Calculated properties

* the aqueous conversion of [Mn(OH)(H2O)5]⁺ (octahedral, sextet) to [Mn(OH)(H2O)3]⁺ (tetrahedral, sextet), balanced by liquid water: r2SCAN-D4/SMD//B3LYP-D4 with no outer waters (remark: not checked against measurements) Gibbs energy change under standard-state conditions at 25 °C 22.7 kJ mol⁻¹
* clean RuAl(110), C atom (in C2H7NSi; bonded to 3 H and N; one of 2 alike) of reacted SiH3(NMe2) (split into C2H7NSi (on Al and Ru) and 2 × H (on Ru)), θ = 1.00 nm⁻²: PBEsol ΔSCF on r2SCAN+rVV10 geometries (remark: its lab check passed, but had no case like this; other products may be lower) binding energy of the C 1s photoemission line (zero at the Fermi level, calibrated using one measured line) 285.23 eV
* the aqueous cleavage of the Si-N bond of SiF3-NHSiH3 (a cluster model of silicon nitride) by water, 3 further explicit waters, in pure water, associative path: PBE0-D3(BJ)/SMD//B3LYP-D4 (remark: this method missed its lab check; no saddle was found, so a constrained structure stands in for it) free energy of the Si–N bond-breaking transition state TS4 relative to the isolated reactants at 25 °C -5.2 kJ mol⁻¹
* anatase TiO2 co-doped with 1 Sc and 1 Ta on Ti sites per 16 formula units, Pmm2 symmetry, lowest in energy of the configurations tested, relaxed at zero stress, axes as in ideal anatase (a ≤ b): DFT-PBEsol (remark: the same calculation in PBEsol on the r2SCAN+rVV10 structure missed its lab check) ion-clamped dielectric constant in the a direction 6.57, ε∞ along b 6.54, optical-frequency dielectric constant for E ∥ c 5.97
* 4H-SiC (P63mc, #186), V_Si-N_C associate, 4H polytype, charge 0, spin 3/2, on the hexagonal site of C and the quasi-cubic site of Si, about Cs symmetry, nucleus: Si with 4 C at 1.84 to 1.89 Å, 1.84 Å from the atom with the most spin, mean of 2 alike: DFT-HSE06 (remark: a state with opposed spins is lower; not HSE06's ground state; the isotropic part lacks core polarization) ²⁹Si principal hyperfine coupling constant (smallest in magnitude) 11.4 MHz, median-magnitude eigenvalue of A(²⁹Si) 11.5 MHz, largest-magnitude principal value of the ²⁹Si hyperfine tensor 11.8 MHz
* anatase TiO2, Co diffusing interstitially, path: the lowest for long-range travel, charge +3: DFT-HSE06 (remark: not checked against measurements) migration energy barrier 1.02 eV
* Mo(CH2CHCHCH2)3* → Mo(CH2CHCHCH2)2(CH2CHCHCH)* + H* on Mo(110): rev-vdW-DF2 (remark: this method puts whole depositions too far uphill) surface reaction energy ΔE, each adsorbate in its own cell -1.29 eV
* organosilicate glass (SiCOH) with 25% of its bridges as Si-CH2-Si (Si32C16O48H32 model), reaction Si-O + NH3 → Si-NH2 + H-O of one molecule with one Si-O bond, arithmetic mean across 3 typical bonds: r2SCAN+rVV10 (remark: this method missed its lab check on reaction energies; the glass is a bond-switching model) ΔEr with respect to the isolated gas molecule and the empty glass host (exothermic if < 0) 1.24 eV